First-principles data

DFT-r2SCAN gives Pd substituting for Co in HfCoSi (Pnma) (1 in 8) a unit-cell edge length a of 6.389 Å, a b lattice parameter of 3.812 Å, a unit-cell parameter c of 7.118 Å, an average distance from the dopant site to its 4 nearest neighbors of 2.452 Å and a relative variation of the volume per atom of 1.642 %.